Computed values

[Pd(C₂H₈N₂)(OH)(H₂O)]⁺(aq), square planar, singlet, ligand bound by 2 amine N; ligand, in any protonation state: ethylenediamine; ωB97M-V/SMD//B3LYP-D4 with 12 explicit outer waters; total intrinsic atomic orbital charge on the outer waters: 0.04 e